Computed values

PBE0-D3(BJ)//ωB97X-D3(BJ) gives the gas-phase dissociative electron attachment e⁻ + Sn(NMe2) → Sn⁻ + NMe2 (remark: not checked against measurements) a thermochemical threshold at 0 K of 1.20 eV.
r²SCAN-D4//ωB97X-D3(BJ) gives gas-phase PF3⁺ formation via e⁻ + Ir(PF3)2 → Ir(PF3) + PF3⁺ + 2e⁻ (remark: not checked against measurements) a thermochemical threshold at 0 K of 12.80 eV.